First-principles data

We ran DFT-HSE06 on substitutional boron on the oxygen site in bixbyite In<sub>2</sub>O<sub>3</sub> (q = +5, B displaced from the lattice site on relaxation, similar to a vacancy–interstitial complex) and found that its distance from B to O (the nearest O among the neighbors of B and of its starting site) is 1.47 Å, its stretching force constant between B and O (the nearest O among the neighbors of B and of its starting site) is 13.2 eV/Å², its distance from B to O (the 2nd nearest O among the neighbors of B and of its starting site) is 1.47 Å, its stretching force constant between B and O (the 2nd nearest O among the neighbors of B and of its starting site) is 12.4 eV/Å², its distance from B to O (the 3rd nearest O among the neighbors of B and of its starting site) is 1.50 Å and its stretching force constant between B and O (the 3rd nearest O among the neighbors of B and of its starting site) is 9.4 eV/Å².